We ran r2SCAN meta-GGA on crocoite (lead(II) chromate) and found that its magnetic moment is 0.0 μ_B/atom.
We ran r²SCAN+rVV10 on the (201) surface of Bi2O2(BO3) in Cmc21 and found that its surface formation energy is 0.7 J/m^2.
When the (100) surface of Ca2V2O7 in P-1 is calculated with r²SCAN+rVV10, the surface formation energy is 0.7 J/m^2.
We ran HSE06 with spin-orbit coupling on LaCO in C2/m and found that its E_inv (HSE06, negative for inverted bands) is 4.60 eV, its HSE06 band gap including spin–orbit coupling is 4.33 eV and its HSE06 topological band gap is 0.00 eV.
When inverse trirutile Cr2WO6 is calculated with derived from displacements and Berry phases for the dielectric response (r²SCAN+U), the frequency of the softest polar mode is 247 1/cm.
We ran r2SCAN meta-GGA on NdAg8Zn4 in I4/mmm and found that its volume is 17 Å³ per atom.
We ran r2SCAN meta-GGA on NbSi in Cmcm and found that its shear modulus is 106 GPa and its elastic modulus is 271 GPa.
When orthorhombic ZrRhCu in Cmcm is calculated with GGA-PBEsol, the volume is 16 Å³ per atom.
We ran r2SCAN meta-GGA on tetragonal SrMgCl4 in I4_1/a and found that its r2SCAN Boltzmann-transport lattice thermal conductivity κl along the best-conducting direction at 300 K is 1.25 W/m·K and its relative increase in r²SCAN κ_lat at T = 300 K on removing phonon-isotope scattering is 0.75 %.
We ran Boltzmann equation in r²SCAN on AgAlTeS in Cc and found that its relative coherence contribution to the lattice thermal conductivity at 300 K (BTE, r2SCAN) is 7.26 %, its lattice thermal conductivity anisotropy ratio κ_max/κ_min at 300 K (BTE, r2SCAN) is 1.42, its κ_lat along the lowest-conductivity axis (T = 300 K, BTE, r²SCAN) is 0.97 W/m·K, its mean relative phonon linewidth at 300 K (BTE, r2SCAN) is 3.67 % and its r2SCAN direction-averaged lattice thermal conductivity κL at 300 K is 1.15 W/m·K.
When tetragonal Ni14AlSn in P4/mmm is calculated with GGA-PBEsol, the mean spin polarisation of the phonon-limited current is 78 %, the max. current spin polarization P_max over all directions (e–ph scattering only) is 83 %, the magnitude of the mean phonon-limited current spin polarization is 78 % and the phonon-limited resistivity along the most conductive direction at 300 K is 7.27 micro-ohm cm.
When tetragonal Ba3In2O6 in I4/mmm is calculated with BSE on r²SCAN, the linear dichroism in O K-edge XAS is 1.09 Mb and the redshift of the first oxygen K-edge peak from the conduction band onset by the Bethe-Salpeter equation is -0.4 eV.